Simulation summary

InSnSe$_{3}$ in #2; r2SCAN (remark: doubtful: it includes the strain energy of another functional's geometry); enthalpy of formation: -0.49 eV/atom
RuGeSi in P4/nmm; mBEEF (remark: doubtful: it includes the strain energy of another functional's geometry); enthalpy of formation: -0.31 eV/atom
Co$_{8}$Pt$_{3}$ in #12; r2SCAN; enthalpy of formation: -0.09 eV/atom
Cu3Ge in P63/mmc; SevenNet-0 (machine-learned potential); enthalpy of formation: -0.01 eV/atom
Nb$_{2}$MoSi$_{2}$ in #127; r2SCAN; enthalpy of formation: -0.60 eV/atom
Zr$_{2}$NbBi in #123; AM05 (remark: doubtful: it includes the strain energy of another functional's geometry); enthalpy of formation: -0.20 eV/atom
KV2Br6 in P-31m; SevenNet-0 (machine-learned potential); enthalpy of formation: -1.23 eV/atom
Ti$_{4}$AlSiN$_{2}$ in #187; OFR2 (remark: doubtful: it includes the strain energy of another functional's geometry); enthalpy of formation: -1.32 eV/atom
Ta2V3Re6Si in Amm2; PBEsol; enthalpy of formation: -0.31 eV/atom
tetragonal thallium monosulfide in #140; LDA; enthalpy of formation: -0.28 eV/atom; vs measured: formation enthalpy = -52.72 kJ/mol (298 K)
AgPd$_{5}$Cd$_{2}$ in #139; OFR2 (remark: doubtful: it includes the strain energy of another functional's geometry); enthalpy of formation: -0.24 eV/atom
Ta$_{2}$Mo$_{2}$C$_{3}$ in #12; r²SCAN+SOC; enthalpy of formation: -0.45 eV/atom
Sc3Pt2In in P4/mmm; HSE06 (remark: doubtful: it includes the strain energy of another functional's geometry); enthalpy of formation: -1.11 eV/atom
potassium metathioborate (KBS$_{2}$) in #167; LDA (remark: doubtful: it includes the strain energy of another functional's geometry); enthalpy of formation: -0.92 eV/atom
Ca$_{2}$Ni$_{2}$Ge in #15; r²SCAN+rVV10 (remark: doubtful: it includes the strain energy of another functional's geometry); enthalpy of formation: -0.40 eV/atom
ZrMn$_{2}$P$_{2}$ in #139; r2SCAN (remark: doubtful: it includes the strain energy of another functional's geometry); enthalpy of formation: -0.74 eV/atom